Simulation summary

Crystal & Case & Functional & Result \\
\hline
SiO$_2$(101) surface (α-cristobalite) bearing 4.9 OH/nm² as single silanols & reaction O-Sn(NMe2)3* + H2O → O-Sn(NMe2)2(OH)* + HNMe2 (co-reactant's ligand exchange; following O-H* + Sn(NMe2)4 → O-Sn(NMe2)3* + HNMe2; the grafted Sn is bonded to one O of the surface), 1.63 nm² cell & r²SCAN+rVV10 & zero-point energy correction to the activation energy from the adsorbed state -0.05 eV; difference in zero-point energy between the transition state and the separated reactants 0.05 eV; ΔZPE_ads before reaction 0.11 eV; zero-point vibrational energy (ZPVE) correction to the reaction energy between separated reactants and separated products 0.08 eV \\
otherwise H-covered Si(111) & reaction SiHCl3(g) → SiHCl2* + Cl* (dissociative adsorption) at two neighbouring top atoms (bare Si and bare Si), 1.15 nm² cell & r²SCAN+rVV10 & zero-point energy correction to the activation energy from the adsorbed state -0.02 eV; difference in zero-point energy between the transition state and the separated reactants -0.01 eV; ΔZPE_ads before reaction 0.01 eV; change in the product's energy relative to the separated reactants on including ZPE 0.03 eV \\
hydroxylated β-Ga$_2$O$_3$(010) with 5.8 terminal and 5.8 bridging OH/nm² & reaction O-H* + SnMe4 → O-SnMe3* + CH4 (first ligand exchange), 1.37 nm² cell & r²SCAN+rVV10 & zero-point energy correction to the activation energy from the adsorbed state -0.14 eV; difference in zero-point energy between the transition state and the separated reactants -0.14 eV; ΔZPE_ads before reaction 0.00 eV; zero-point vibrational energy (ZPVE) correction to the reaction energy between separated reactants and separated products -0.05 eV \\
(0001)-oriented β-Si$_3$N$_4$ covered by NH$_2$ and NH species at respective areal densities of 6.0 and 6.0 per nm² & etch step (*N)2(*NH)SiH + H2O(g) → (*N)2(*NH)Si(OH) + H2(g) (H2O replacing H), 1.50 nm² cell & r²SCAN+rVV10 & ZPE correction to the activation energy from the adsorbed state -0.14 eV; zero-point correction to the barrier measured from the separated reactants -0.02 eV; ZPE correction to E$_{ads}$ (before reaction) 0.11 eV; zero-point contribution to ΔE$_{rxn}$ from separated reactants to separated products -0.13 eV \\